Calculated properties

Se6 Sn2 Zr1 (space group P-3m1) by r2SCAN+D3(BJ) -> conduction-band effective mass 0.44 m0
Ag2 Br2 Cd1 I2 (space group P1) by optB88-vdW -> conduction-band effective mass 0.24 m0
Mg3Cd2HgSe6 (space group P3m1) by HSE -> conduction-band effective mass 0.14 m0
C18H8B2N4O4 (space group P-1) by r2SCAN+rVV10 (remark: doubtful) -> conduction-band effective mass 2.38 m0